IrOs11Si12 (space group P4/mmm, no. 123) by r²SCAN → enthalpy of formation -0.35 eV per atom
NiCoSi (space group C2/m, no. 12) by r²SCAN → calculated density 7.61 g/cm^3, decomposition energy (negative if stable) 79 meV atom⁻¹, cohesive energy 5.03 eV per atom, DOS at the Fermi level 0.54 per eV per atom
GaInAg2Te2Se2 (space group P1, no. 1) by r²SCAN → aa component of the lattice thermal conductivity tensor at 300 K (BTE with r2SCAN force constants) 0.97 W m-1 K-1, lattice thermal cond. κ_latt ∥ b (T = 300 K, r2SCAN, Boltzmann eq.) 1.01 W m-1 K-1, lattice thermal conductivity along the c axis at 300 K (BTE, r2SCAN) 1.00 W m-1 K-1, Λ50 at 300 K (phonon BTE, r2SCAN) 52.0 nm, average lattice thermal conductivity κL at 300 K without isotope scattering (Boltzmann transport equation, r2SCAN) 1.01 W m-1 K-1, four-phonon (4ph) share of scattering among the phonons responsible for heat transport at 300 K from the Peierls–Boltzmann equation in r2SCAN 24.5 %
KCs2Sb (space group F-43m, no. 216) by r2SCAN+rVV10 → calculated density 4.10 g/cm^3, decomposition energy (negative if stable) 12 meV atom⁻¹, cohesive energy 1.89 eV per atom
BiLiTe2 (space group Fd-3m, no. 227) by HSE06 → theoretical direct band gap 2.03 eV
TaZrN3 (space group R-3, no. 148) by HSE06+D3 → enthalpy of formation -1.40 eV per atom
AgOs3B2 (space group P-6m2, no. 187) by r2SCAN+rVV10 → enthalpy of formation 0.09 eV per atom
HfB2O5 (space group P4/nbm, no. 125) by r²SCAN → enthalpy of formation -3.03 eV per atom
ZnAlON (space group P41212) by r2SCANh → theoretical direct band gap 3.96 eV, calculated density 5.62 g/cm^3, decomposition energy (negative if stable) 183 meV atom⁻¹
La2SrC6 (space group R-3m, no. 166) by r²SCAN → calculated density 4.72 g/cm^3, decomposition energy (negative if stable) 173 meV atom⁻¹, cohesive energy 6.29 eV per atom, DOS at the Fermi level 0.01 per eV per atom
UCoC2 (space group P4/nmm) by r²SCAN → fully quasi-harmonic mean linear thermal expansivity at T = 300 K computed with r2SCAN 10.5 ×10⁻⁶ K⁻¹, percentage of the positive CTE contribution offset by negative-Grüneisen modes at 300 K (r2SCAN) 0.00 %
Sn2HgSe3 (space group C2/c, no. 15) by HSE06 → theoretical energy band gap 0.84 eV
GaInTe2 (space group I4/mcm, no. 140) by HSEsol → calculated density 6.29 g/cm^3, decomposition energy (negative if stable) 76 meV atom⁻¹
SiTe2O8 (space group P21, no. 4) by r2SCAN+rVV10 → magnetic moment 0.00 μB per atom
LaNdZr2O7 (space group Imma), temperature: 300 by Boltzmann equation in r2SCAN → BTE-calculated mean phonon thermal conductivity κph at 300 K using the r²SCAN functional 1.36 W m-1 K-1, κ_lat along the lowest-conductivity axis (T = 300 K, BTE, r²SCAN) 1.30 W m-1 K-1, κL anisotropy (max/min) at 300 K from the r²SCAN phonon BTE 1.11, average frequency-normalised phonon broadening at 300 K at the r2SCAN level 8.0 %, relative coherence contribution to the lattice thermal conductivity at 300 K (r2SCAN) 44 %
CuVO2 (space group C2/m) by r2SCAN+U → bulk elastic modulus 160 GPa
Zr7Ni6S14 (space group P3, no. 143) by r²SCAN → calculated density 5.03 g/cm^3, decomposition energy (negative if stable) -1 meV atom⁻¹, cohesive energy 5.47 eV per atom
NbTaO3F3 (0001) (space group R3m, no. 160), terminated at a different atomic plane by r²SCAN → surface energy per unit area 1.27 J/m2
MgSi2B2 (space group P-3m1, no. 164) by r2SCAN+rVV10 → calculated density 2.83 g/cm^3, cohesive energy 4.83 eV per atom, DOS at the Fermi level 0.036 per eV per atom
ZnAg2SiTe4 (space group I-42m, no. 121), temperature: 600, bands: hse06, carriers: holes, doping: 19 by AMSET without the carriers' screening of phonons (r2SCAN's bands fitted to HSE06's, with spin-orbit coupling) → p-type carrier mobility at 600 K computed with AMSET 55 cm²/Vs, AMSET hole mobility along the second-best axis at 600 K 59 cm²/Vs, relative contribution of polar optical phonons to hole scattering in the pure crystal at 600 K 94 %, polar optical phonon scattering rate of holes in the pure crystal at 600 K 56.9 per ps, hole drift mobility μ computed using AMSET at a carrier density of 10¹⁹ cm⁻³ and 600 K 40 cm²/Vs, AMSET-predicted p-type electrical conductivity at a carrier density of 10¹⁹ cm⁻³ and T = 600 K 64 S/cm
MoPb3O6 (space group P-1, no. 2) by r²SCAN → shear modulus G 10 GPa, Young's modulus E 26 GPa
β-disodium disulfide by DD-r2SCANH → theoretical energy band gap 3.37 eV
SnAu2Y (space group Fm-3m, no. 225) by r2SCAN, with independent particles → film extinction coefficient at 193 nm 1.81, optical constant n of the film at a wavelength of 193 nm 1.40, thickness giving an optical density (OD) of 3 at a wavelength of 193 nm 60 nm
trifluoroborane (space group Cmcm, no. 63) by HSE06+D3 → theoretical direct band gap 10.65 eV, calculated density 1.85 g/cm^3, decomposition energy (negative if stable) 15 meV atom⁻¹; vs measured: BF3 (phase not stated): density = 1.87 g/cm³ (143 K, solid, relative density)